Computed values

Calculations on a freestanding (100)-oriented monoclinic Hf0.5Zr0.5O2 (P21/c) thin film with a thickness of 6 cation layers (layer-by-layer Hf/Zr alternation, 1 O per surface exchanged for F (2 F per O) in a 27 Å² cell) with r2SCAN+rVV10 (remark: not checked against measurements) yield a surface stress component parallel to the 5.21 Å lattice vector (positive = tensile) of 0.72 N/m, a surface stress f⊥ (perpendicular to the 5.21 Å cell edge, positive for tension) of 0.32 N/m and a shear surface stress abs(f12) (axis 1 along the 5.21 Å lattice vector) of 0.02 N/m.